DFT results

When Zr substituting for W in WZnAl2 in I-4m2 (1 in 9) is calculated with r²SCAN, the substitution energy E<sub>sub</sub> is -0.39 eV.